{"compound": "NiPt5Fe2", "space_group": "I4/mmm", "system": "biaxially strained by -1.2% in the (001) plane", "method": "r²SCAN", "mean density of states in a window of roughly ±0.2 eV centred on EF [states/eV per atom]": 0.654, "near-EF spin polarization [%]": -38.54, "max. atomic spin moment ms [μ_B]": 3.522, "E_strained − E_unstrained [meV atom⁻¹]": 4.009, "average in-plane normal stress (+ tensile, − compressive) [GPa]": -3.895}
{"compound": "ScPd2Ga", "space_group": "P4/mmm", "method": "LDA", "mean density of states in a window of roughly ±0.2 eV centred on EF [states/eV per atom]": 0.541, "average Fermi velocity [10⁵ m/s]": 4.934}
{"compound": "TiNb2Sn", "space_group": "Ama2", "method": "HSE", "mean density of states in a window of roughly ±0.2 eV centred on EF [states/eV per atom]": 1.095}
{"compound": "YIrAl2", "space_group": "Cmcm", "method": "HSE", "mean density of states in a window of roughly ±0.2 eV centred on EF [states/eV per atom]": 0.487}